First-principles data

compound	case	theory	remark	¹⁷⁷Hf isotropic hyperfine parameter a_iso [MHz]	dipolar ¹⁷⁷Hf hyperfine coupling constant T (A∥ = a_iso + 2T) [MHz]
baddeleyite-type hafnium oxide	La–S complex (La_Hf–S_O), charge 0, spin 1/2, on the O site with 3 Hf at a mean 2.08 Å, about C1 symmetry, nucleus: Hf with 7 O at 2.05 to 2.26 Å and 1 S at 2.74 Å, 2.74 Å from the atom with the most spin	HSE06 hybrid DFT	this charge is never the stable one; the isotropic part lacks core polarization	-11.0	0.32